SiO<sub>2</sub>(101) (α-cristobalite, 4.9 single silanols/nm²), band of the symmetric C-H stretch of CH3 bonded to N (6 modes per cell) at the reacting site after the step Mg-O-H* + Hf(NMe2)4 → Mg-O-Hf(NMe2)3* + HNMe2 (earlier: MgCp2 binds at O-H and loses Cp as CpH, then H2O replaces the grafted group's Cp with OH, releasing CpH), cell area 1.6 nm² by r²SCAN+rVV10 (remark: such values missed their lab check in r2SCAN+rVV10; the product may have lower forms) => position of the band's lowest-lying mode in the harmonic approximation 2929 cm^-1, position of the band's highest-lying mode in the harmonic approximation 2952 cm^-1